DFT results

| formula | symmetry | theory | ΔH<sub>f</sub> [eV/atom] |
|---|---|---|---|
| monoclinic Ge<sub>2</sub>ScSbTe<sub>5</sub> | Cm | PBEsol | -0.37 |